Simulation summary

Formula	System	Method	Remark	Result
a Ga vacancy with added 2 H near the interface of amorphous SiO2 on amorphous InGaZnO4 (model 2)	2.4 Å into the amorphous InGaZnO4 from interface 1	DFT (r2SCAN)	one site in one model; includes a wider rearrangement of the stack; not checked against measurements	ΔE_pass relative to H2 molecules, EF at mid-gap of a-InGaZnO4 (negative = exothermic) -3.99 eV
an O vacancy with added 2 H near the interface of amorphous Al2O3 on amorphous In3GaZn2O8	6.7 Å into the amorphous In3GaZn2O8 from interface 2	DFT (r2SCAN)	one site in one model; the defect moves or rebonds away from this site; a lower structure may be missing; the passivant doesn't stay bonded at the defect; an unsure charge correction; not checked against measurements	ΔE_pass relative to H2 molecules, EF at mid-gap of a-In3GaZn2O8 (negative = exothermic) -2.25 eV
a Si vacancy with added 2 H near the interface of SiO2 on 4H-SiC(11-20)	2.3 Å into the 4H-SiC from interface 1	DFT (r2SCAN)	one site in one model; the defect moves or rebonds away from this site; not checked against measurements	passivation reaction energy Er w.r.t. H2 molecules, with the Fermi energy at the centre of the 4H-SiC band gap (negative values exothermic) -2.69 eV
Sn substituting for In, with extra H, close to the interface of amorphous Al2O3 with bixbyite-type In2O3(001)	0.9 Å away from interface 1, within the bixbyite In2O3	HISS	one site in one model; not checked against measurements	ΔEr (exothermic if negative) for passivation with H2 molecules as the atom source or sink, at εF = midgap of In2O3 (bixbyite) -1.71 eV